Computed values

HSEsol predicts that a neutral selenium vacancy defect (site 3 of 4) in a sheet of Ta3WSe8 (supercell size: 36 atoms) has a mean density of states in a window of roughly ±0.4 eV centred on E_F of 0.263 states/eV per atom.